{"compound": "a free-standing (110) film of 4 cation layers cut from non-polar orthorhombic (Pbcn) ZrO2", "system": "indexed on a 5.0 × 5.6 × 5.2 Å cell, with 3 H2O taken up on each face per 39 Å² cell", "method": "r²SCAN on r²SCAN+rVV10 geometries", "remark": "not checked against measurements; the Pbcn crystal isn't quite a minimum; it may have no barrier to the lower form; some molecules are loosely bound and turn easily; sensitive to the arrangement of H; only metastable", "absolute difference in E_vac between the top and bottom surfaces [eV]": 0.00}
{"compound": "a free-standing (001) film of 6 cation layers cut from tetragonal (P42/nmc) Hf0.5Zr0.5O2", "system": "indexed on a 3.6 × 3.6 × 5.2 Å cell, Hf and Zr in alternate planes, with 1 HCl taken up on each face per 26 Å² cell", "method": "LDA on r²SCAN+rVV10 geometries", "remark": "not checked against measurements; the film left that phase as it relaxed, and what it became depends on the search; sensitive to the arrangement of H", "absolute difference in E_vac between the top and bottom surfaces [eV]": 0.00}
{"compound": "unsupported 6-cation-layer HfO2 (110) slab cleaved from the tetragonal P42/nmc phase", "system": "indexed with a = 3.6 Å, b = 3.6 Å, c = 5.2 Å, 2 × (O → NH) per 26 Å² on each surface", "method": "HSE06 on r²SCAN+rVV10 geometries", "remark": "not checked against measurements; it may have no barrier to the lower form; sensitive to the arrangement of H; only metastable", "absolute difference in E_vac between the top and bottom surfaces [eV]": 0.00}
{"compound": "a free-standing (10-10) film of 12 cation layers cut from α (corundum, R-3c) Al2O3", "system": "indexed on a 4.8 × 4.8 × 13.0 Å cell, with 6 H2O taken up on each face per 62 Å² cell", "method": "PBEsol on r²SCAN+rVV10 geometries", "remark": "not checked against measurements; sensitive to the arrangement of H", "absolute difference in E_vac between the top and bottom surfaces [eV]": 0.00}
{"compound": "free-standing TiO2(101) thin film (rutile, P42/mnm, 6 cation layers)", "system": "2×1 in-plane cell, uptake of 2 NH3 per face per 50 Å²", "method": "r²SCAN+rVV10", "remark": "not checked against measurements; sensitive to the arrangement of H", "absolute difference in E_vac between the top and bottom surfaces [eV]": 0.00, "change in ionization potential relative to the bare film (from the bulk VBM, averaged over both surfaces) [eV]": -2.26}